Calculated properties

compound & space group & case & method & result \\
\hline
AgCu$_{2}$BiF$_{8}$ & I-4, no. 82 & neutral $\mathrm{Ag_{Cu}}$ (site 2 of 2), 24-atom cell & r2SCAN+D3(BJ) & net spin moment of the cell 4 μB; largest spin moment on one atom 0.761 μB \\
Cu$_{3}$InSe$_{4}$ & I-42m, no. 121 & - & HISS & density of states within about 0.2 eV of the Fermi level 0.519 states/eV per atom \\